First-principles data

NbGa (Cmcm) was studied in r2SCAN, where its bulk modulus equals 168 GPa.
Within r2SCAN, Cu11V6O26 (P-1) is found to have a bulk modulus of 82 GPa.
Within r2SCAN, Ir2Ni3Rh3 (No. 12) is found to have a bulk modulus of 265 GPa.
Within r2SCAN, K3AlF6 (Fm-3m) is found to have a bulk modulus of 46 GPa.
AgBa6PdRh2 (No. 146) was studied in r2SCAN, where its bulk modulus equals 24 GPa.
Measurements on CsO3V (Pbcm) find a bulk modulus of 62.9 GPa (single crystal, linear P-V fit, diamond-anvil single-crystal XRD). CsO3V (No. 57) was studied in r2SCAN, where its bulk modulus equals 24 GPa.
Within r2SCAN, CaLaPtSi3 (Fmmm) is found to have a bulk modulus of 94 GPa.
AlPdTb (No. 62) was studied in r2SCAN, where its bulk modulus equals 104 GPa.
Within r2SCAN, AgMgO7P2 (No. 5) is found to have a bulk modulus of 113 GPa.
BaCu2LaO5 (No. 123) was studied in r2SCAN, where its bulk modulus equals 137 GPa.
Within r2SCAN, As4Ni3PdZr3 (No. 6) is found to have a bulk modulus of 140 GPa.
Within r2SCAN, Sr2LaZn6 (P6/mmm) is found to have a bulk modulus of 45 GPa.
FeNb6Rh (No. 200) was studied in r2SCAN, where its bulk modulus equals 193 GPa.
Ga3Ir4La2Mg (No. 115) was studied in r2SCAN, where its bulk modulus equals 132 GPa.
MnNi9Si2 (P4/mmm) was studied in r2SCAN, where its bulk modulus equals 218 GPa.
double perovskite IrNaNd2O6 was studied in r2SCAN, where its bulk modulus equals 126 GPa.